DFT results

According to HISS, hexagonal CsFeI<sub>3</sub> (space group No. 194) (spins alternating (0001) planes) has a calculated lowest direct band-gap energy E<sub>dir</sub> of 4.131 eV and a largest local magnetic moment (spin contribution) of 3.732 μ_B.